{"formula": "electron-impact ion-pair formation from gas-phase CF₃CHO producing CF₃⁻ and HCO⁺", "case": "parent molecule: trifluoroacetaldehyde", "xc": "r2SCAN-D4//ωB97X-D3(BJ)", "remark": "not checked against measurements", "thermochemical onset at 0 K [eV]": 10.17}
{"formula": "the gas-phase dissociative ionization e⁻ + ScCl2Br → ScCl2⁺ + Br + 2 e⁻", "xc": "ωB97M-V//ωB97X-D3(BJ)", "remark": "not checked against measurements", "thermochemical onset at 0 K [eV]": 11.51}
{"formula": "electron-attachment-induced fragmentation of vapor-phase CoCl₂(PH₃) into CoCl(PH₃)⁻ and neutral Cl", "xc": "B2GP-PLYP-D3(BJ)//ωB97X-D3(BJ)", "remark": "not checked against measurements; spin-contaminated", "thermochemical onset at 0 K [eV]": 1.82}
{"formula": "gas-phase DI channel e⁻ + SnFBr₃ → 2e⁻ + SnBr₃⁺ + F", "xc": "r2SCAN-D4//ωB97X-D3(BJ)", "remark": "not checked against measurements", "thermochemical onset at 0 K [eV]": 12.80}
{"formula": "gas-phase dissociative electron attachment e⁻ + RhCp(CO) → Rh(CO) + Cp⁻", "xc": "PBE0-D3(BJ)//ωB97X-D3(BJ)", "remark": "not checked against measurements; a ground state's spin is unsure", "thermochemical onset at 0 K [eV]": 1.18}
{"formula": "SF₄ + Br⁻ channel of DEA to gaseous SF₄Br", "xc": "ωB97M-V//ωB97X-D3(BJ)", "remark": "not checked against measurements; a species has a lower, rearranged form; the neutral has a lower form", "thermochemical onset at 0 K [eV]": -4.11}
{"formula": "electron-induced dipolar dissociation of gaseous CoF(NH₂) into CoF⁺ and NH₂⁻", "xc": "PBE0-D3(BJ)//ωB97X-D3(BJ)", "remark": "not checked against measurements", "thermochemical onset at 0 K [eV]": 11.62}
{"formula": "reaction CoCl(NH₂)(g) + e⁻ → CoCl⁺(g) + NH₂(g) + 2e⁻", "xc": "PBE0-D3(BJ)//ωB97X-D3(BJ)", "remark": "not checked against measurements", "thermochemical onset at 0 K [eV]": 11.97}